Within r²SCAN, rhombohedral Ca1 Cu1 F6 [R$\bar{3}$] is found to have a magnetic moment of 0.12 μB/atom.
Within HSE, tetragonal Ni2 Pd1 Ru1 [P4/mmm] (on the lattice of MnPdNi2) (remark: doubtful: it relaxed to a cell whose proportions differ from the given one's by over 8%) is found to have a magnetic moment of 1.24 μB/atom.
Within MVS, L12 MnNi$_3$ (-1% uniaxial strain along [110]) is found to have a magnetic moment of 1.40 μB/atom. In experiments on unstrained MnNi3 (Cu3Au(L1_2) type, ordered, Pm-3m), the saturation moment per atom is 1.1 μB (extrapolated to 0 K, highest reported value).
cubic Ca1 Cr4 Mn1 Se8 [F$\bar{4}$3m] was studied in r2SCAN+rVV10, where its magnetic moment equals 1.21 μB/atom.
CoPd7 [Fm-3m] was studied in HSE12 (remark: doubtful), where its magnetic moment equals 0.61 μB/atom.
VC2 [P6/mmm] (on the lattice of VB2) was studied in GGA-PBEsol, where its magnetic moment equals 0.00 μB/atom.
Within DFT-LDA, tetragonal iron diantimonide [I4/mcm] is found to have a magnetic moment of 0.73 μB/atom.
Within MS1, ZrVSi2O7 [C2] is found to have a magnetic moment of 0.27 μB/atom.